Calculated properties

| formula | symmetry | system | lab value | functional | remark | result |
|---|---|---|---|---|---|---|
| La2SSe2 | Cmcm | - | - | SevenNet-l3i5+D3(BJ) (machine-learned potential) | - | cell volume per atom 28 Å3/atom |
| LiCl2 | P-1 | (100) surface, 10.5 Å film | - | GGA-PBEsol | - | ionisation energy 7.0 eV |
| Bi2Cl2MgMnS4 | C2/m | - | - | GGA-PBEsol | not the ground state | magnetization M 0.5 μ_B/atom |
| Al3Cu | I4/mmm | Ga_Al (site 1 of 2), on 1 of 24 sublattice sites | - | HSE06 | - | ΔE_sub 0.0 eV |
| Mo3Te8Ti | Cm | Ti_Mo^{×} (site 2 of 2), supercell size: 24 atoms | - | rVV10 | - | near-Fermi-level density of states (DOS, window half-width ≈ 0.4 eV) 0.507 states/eV per atom |
| (10-10)-oriented BaGdO3 surface | R-3c | 5.3 Å thick layer | - | GGA-PBEsol | - | ionisation energy 4.6 eV |
| ZnO | I4/m | (110) surface, 11.6 Å film | bulk ZnO (adamantine, P63mc): band gap = 3.3 eV (300 K) | HSE06 | - | theoretical lowest direct bandgap 3.035 eV |
| FePtPd2Ni4 | Pmmm | - | - | GGA-PBEsol | - | lattice parameter a 3.572 angstrom; b-axis length 3.710 angstrom; lattice constant c 7.408 angstrom |
| Co8MoNb3 | P3m1 | V_Nb^{×} (next to 12 Co, 1 Mo and 3 Nb), pure-element reservoirs, 36-atom supercell | - | HSE06 | doubtful: it includes the strain energy of another functional's geometry | formation energy 2.0 eV |
| AgZn6Zr2 | P6/mmm | V_Zr^{×}, supercell size: 27 atoms | - | r²SCAN | - | average outward displacement of the defect's nearest neighbors -0.031 angstrom; maximum atomic displacement in the host lattice 0.090 angstrom |
| α-GeSe | Pnma | Fe_Ge, on 1 of 16 sublattice sites | - | r²SCAN | doubtful: it includes the strain energy of another functional's geometry | ΔE_sub 0.5 eV |
| CoIrSi2Sr | I-4m2 | Rh_Co, on 1 of 5 sublattice sites | - | MACE-MPA-0 (machine-learned potential) | - | ΔE_sub -1.1 eV |